Computed values

Within DFT (PBEsol), W adatom at a close-packed Nb(110) step (remark: the same calculation in r2SCAN+rVV10 missed its lab check on metal adatoms; the adatom is metastable, as it's lower once it enters or rearranges the surface) is found to have an atomic adsorption energy at the ascending step edge, relative to the free atom (negative if bound) of -7.840 eV. Within DFT (PBEsol), a single Sb adatom at a close-packed step of Ir(100) (remark: not checked against measurements) is found to have an atomic adsorption energy at the ascending step edge, relative to the free atom (negative if bound) of -5.989 eV. Within DFT (PBEsol), a single Ir adatom at a triangular-microfacet step edge (B step) on the (0001) face of Hf (remark: the same calculation in r2SCAN+rVV10 missed its lab check on metal adatoms; the adatom is metastable, as it's lower once it enters or rearranges the surface) is found to have an atomic adsorption energy at the ascending step edge, relative to the free atom (negative if bound) of -9.854 eV.